Calculated properties

optB86b-vdW on r2SCAN geometries predicts that Fe on Si's site in TiSi2 (Cmcm) (the lowest of the inequivalent sites) (remark: not checked against measurements) has a heat of solution of iron (references: bulk Fe and bulk Si) of 0.63 eV.
rev-vdW-DF2 gives a bilayer heterojunction with a SnS2 top layer and a polar CuBiP2S6 bottom layer (√3×√3-on-1×1 heterostructure, rotation angle θ = 30°, misfit strain in the polar layer, which is polarized toward the SnS2 on its Cu-containing side) (remark: not checked against measurements) a CBM of SnS2 relative to the CBM of the polar layer of -1.322 eV and an energy of the SnS2 conduction band bottom minus the vacuum energy under the polar layer of -5.662 eV.